Task: estimate the r²SCAN result for Y2CoGa8 (P4/mmm).
Answer: average second-order on-site IFC of Y atoms 160 N/m, average second-order on-site IFC of Co atoms 153 N/m and average second-order on-site IFC of Ga atoms 86 N/m

Q: What does r²SCAN give for BaB₂S₄ (No. 9)?
A: The average second-order on-site IFC of Ba atoms is 53 N/m, the average second-order on-site IFC of B atoms is 287 N/m and the average second-order on-site IFC of S atoms is 199 N/m.

Task: estimate the r2SCAN+rVV10 result for RbKCa2Sb2 (P4mm).
Answer: average second-order on-site IFC of Rb atoms 21 N/m, average second-order on-site IFC of K atoms 15 N/m, average second-order on-site IFC of Ca atoms 73 N/m and average second-order on-site IFC of Sb atoms 67 N/m

Task: estimate the r2SCAN+U result for Fe2ZrO5 (Cmcm).
Answer: average second-order on-site IFC of Fe atoms 246 N/m, average second-order on-site IFC of Zr atoms 386 N/m and average second-order on-site IFC of O atoms 203 N/m

Q: What does r²SCAN give for η-Ti₄Cu₂O?
A: The average second-order on-site IFC of Ti atoms is 170 N/m, the average second-order on-site IFC of Cu atoms is 126 N/m and the average second-order on-site IFC of O atoms is 176 N/m.

Q: What does r²SCAN give for forsterite (Mg2SiO4) (Pnma)?
A: The average second-order on-site IFC of Mg atoms is 172 N/m, the average second-order on-site IFC of Si atoms is 758 N/m and the average second-order on-site IFC of O atoms is 299 N/m.

Q: What does r²SCAN give for LaCoGe (P4/nmm)?
A: The average second-order on-site IFC of La atoms is 101 N/m, the average second-order on-site IFC of Co atoms is 101 N/m and the average second-order on-site IFC of Ge atoms is 121 N/m.

Q: What does r2SCAN+rVV10 give for Sc4Bi3Te (Cmmm)?
A: The average second-order on-site IFC of Sc atoms is 82 N/m, the average second-order on-site IFC of Bi atoms is 118 N/m and the average second-order on-site IFC of Te atoms is 96 N/m.

Q: What does r2SCAN+rVV10 give for ordered Cd₀.₂₅Zn₀.₇₅Se (No. 38)?
A: The average second-order on-site IFC of Cd atoms is 110 N/m, the average second-order on-site IFC of Zn atoms is 94 N/m and the average second-order on-site IFC of Se atoms is 137 N/m.

Q: What does r²SCAN give for YCo2B2 (I4/mmm)?
A: The average second-order on-site IFC of Y atoms is 127 N/m, the average second-order on-site IFC of Co atoms is 300 N/m and the average second-order on-site IFC of B atoms is 187 N/m.

Task: estimate the r2SCAN+rVV10 result for Sr₂BiGaS₅ (No. 36).
Answer: average second-order on-site IFC of Sr atoms 72 N/m, average second-order on-site IFC of Bi atoms 123 N/m, average second-order on-site IFC of Ga atoms 171 N/m and average second-order on-site IFC of S atoms 101 N/m

Q: What does r2SCAN+U give for orthorhombic NdCoO₃?
A: The average second-order on-site IFC of Nd atoms is 219 N/m, the average second-order on-site IFC of Co atoms is 410 N/m and the average second-order on-site IFC of O atoms is 205 N/m.

Task: estimate the r²SCAN result for Ti₃VC₄ (No. 65).
Answer: average second-order on-site IFC of Ti atoms 288 N/m, average second-order on-site IFC of V atoms 192 N/m and average second-order on-site IFC of C atoms 256 N/m

Q: What does r²SCAN give for La₃NS₃ (No. 62)?
A: The average second-order on-site IFC of La atoms is 139 N/m, the average second-order on-site IFC of N atoms is 137 N/m and the average second-order on-site IFC of S atoms is 84 N/m.

Q: What does r²SCAN give for AgGe₂As₃ (No. 9)?
A: The average second-order on-site IFC of Ag atoms is 80 N/m, the average second-order on-site IFC of Ge atoms is 159 N/m and the average second-order on-site IFC of As atoms is 150 N/m.

Task: estimate the r²SCAN result for K2Ta4O11 (R-3c).
Answer: average second-order on-site IFC of K atoms 65 N/m, average second-order on-site IFC of Ta atoms 474 N/m and average second-order on-site IFC of O atoms 236 N/m

Q: What does r²SCAN give for SrIrP (No. 198)?
A: The average second-order on-site IFC of Sr atoms is 75 N/m, the average second-order on-site IFC of Ir atoms is 216 N/m and the average second-order on-site IFC of P atoms is 208 N/m.

Task: estimate the r²SCAN result for WC-type ZrTe.
Answer: average second-order on-site IFC of Zr atoms 157 N/m and average second-order on-site IFC of Te atoms 158 N/m

Task: estimate the r²SCAN result for Rb2Se2O7 (C2/c).
Answer: average second-order on-site IFC of Rb atoms 36 N/m, average second-order on-site IFC of Se atoms 926 N/m and average second-order on-site IFC of O atoms 263 N/m

Task: estimate the r2SCAN+U+rVV10 result for NiRh₂F₁₂ (No. 2).
Answer: average second-order on-site IFC of Ni atoms 222 N/m, average second-order on-site IFC of Rh atoms 838 N/m and average second-order on-site IFC of F atoms 163 N/m

Q: What does r²SCAN give for Cu₂CdGeTe₂S₂ (No. 5)?
A: The average second-order on-site IFC of Cu atoms is 59 N/m, the average second-order on-site IFC of Cd atoms is 79 N/m, the average second-order on-site IFC of Ge atoms is 179 N/m, the average second-order on-site IFC of Te atoms is 122 N/m and the average second-order on-site IFC of S atoms is 134 N/m.

Task: estimate the r²SCAN result for zircon-type TbVO₄.
Answer: average second-order on-site IFC of Tb atoms 216 N/m, average second-order on-site IFC of V atoms 821 N/m and average second-order on-site IFC of O atoms 247 N/m

Task: estimate the r²SCAN result for Na₂CeCdO₄ (No. 10).
Answer: average second-order on-site IFC of Na atoms 50 N/m, average second-order on-site IFC of Ce atoms 301 N/m, average second-order on-site IFC of Cd atoms 120 N/m and average second-order on-site IFC of O atoms 115 N/m

Q: What does r2SCAN+rVV10 give for SrAu₂Te₂ (No. 164)?
A: The average second-order on-site IFC of Sr atoms is 58 N/m, the average second-order on-site IFC of Au atoms is 63 N/m and the average second-order on-site IFC of Te atoms is 102 N/m.

Task: estimate the r²SCAN result for AgBiZrS₄ (No. 74).
Answer: average second-order on-site IFC of Ag atoms 39 N/m, average second-order on-site IFC of Bi atoms 109 N/m, average second-order on-site IFC of Zr atoms 142 N/m and average second-order on-site IFC of S atoms 106 N/m

Task: estimate the r²SCAN result for La₄O₄Se₃ (No. 38).
Answer: average second-order on-site IFC of La atoms 179 N/m, average second-order on-site IFC of O atoms 126 N/m and average second-order on-site IFC of Se atoms 81 N/m

Task: estimate the r²SCAN result for Ba₃Ga(BO₃)₃ (No. 148).
Answer: average second-order on-site IFC of Ba atoms 117 N/m, average second-order on-site IFC of Ga atoms 239 N/m, average second-order on-site IFC of B atoms 592 N/m and average second-order on-site IFC of O atoms 291 N/m

Q: What does r2SCAN+rVV10 give for AuSb₂Xe₂F₁₂ (No. 2)?
A: The average second-order on-site IFC of Au atoms is 153 N/m, the average second-order on-site IFC of Sb atoms is 795 N/m, the average second-order on-site IFC of Xe atoms is 52 N/m and the average second-order on-site IFC of F atoms is 158 N/m.

Task: estimate the r²SCAN result for Nd2O2(O2) (C2/m).
Answer: average second-order on-site IFC of Nd atoms 228 N/m and average second-order on-site IFC of O atoms 173 N/m

Task: estimate the r²SCAN result for GaNbO4 (P2/c).
Answer: average second-order on-site IFC of Ga atoms 239 N/m, average second-order on-site IFC of Nb atoms 490 N/m and average second-order on-site IFC of O atoms 233 N/m

Q: What does r²SCAN give for Ba₃Hf₂O₇ (No. 139)?
A: The average second-order on-site IFC of Ba atoms is 101 N/m, the average second-order on-site IFC of Hf atoms is 364 N/m and the average second-order on-site IFC of O atoms is 154 N/m.

Task: estimate the r²SCAN result for Rb₃Co(CN)₆ (No. 14).
Answer: average second-order on-site IFC of Rb atoms 30 N/m, average second-order on-site IFC of Co atoms 588 N/m, average second-order on-site IFC of C atoms 736 N/m and average second-order on-site IFC of N atoms 618 N/m